Task: estimate the r2SCAN result for Cu2CdSiSe2S2 in Fmm2 (remark: signs depend on the cell's orientation).
Answer: linear electrooptic coefficient r42 (ionic term) -0.55 pm/V, linear electrooptic coefficient r23 (ionic term) -0.23 pm/V, linear electrooptic coefficient r51 (ionic term) 1.11 pm/V, linear electrooptic coefficient r33 (ionic term) 0.36 pm/V and linear electrooptic coefficient r13 (ionic term) 0.71 pm/V

Task: estimate the r2SCAN result for Ag2SiO3 in P212121.
Answer: C44 26.4 GPa, C55 24.2 GPa and C66 22.6 GPa

Q: What does r²SCAN+U give for Sr$_3$MnTi$_2$O$_9$ in P-3m1, No. 164?
A: The strontium phonon band centre is 133 1/cm, the manganese phonon band centre is 340 1/cm, the titanium phonon band centre is 312 1/cm and the oxygen phonon band centre is 403 1/cm.

Task: estimate the r2SCAN result for Rb2MoO4 in C2/m.
Answer: single-axis rms displacement u$_{rms}$ (Rb, 298 K) 0.148 Å, single-axis rms displacement u$_{rms}$ (Mo, 298 K) 0.122 Å and single-axis rms displacement u$_{rms}$ (O, 298 K) 0.166 Å